DFT results

Within PBEsol, CdHfO3 in R-3 (+1.6% biaxial strain in the (10-10) plane) is found to have a lowest ω_opt(Γ) (< 0 if imaginary) of 96.75 cm-1.